Simulation summary

* clean m-ZrO2(-111), surface Zr atom (bonded to 6 O and H; 1.4 Å below the adsorbate-free surface's top heavy atom) beside intact adsorbed SiHMe3, coverage 0.75 per nm²: r²SCAN+rVV10 (remark: at best metastable, as a reacted form is lower) shortest Zr–O bond length 2.05 Å, length of the longest zirconium–oxygen bond 2.20 Å, bonded Zr–H distance 2.21 Å